Calculated properties

* Bi2SbTe3 in P3m1, no. 156: PET-OMAD-S+D3(BJ) (machine-learned potential) bulk elastic modulus 46 GPa
* B1 InN, on the lattice of ScN: PBE bulk elastic modulus 294 GPa; vs experimental value: unstrained InN (rocksalt, Fm-3m): bulk modulus = 170 GPa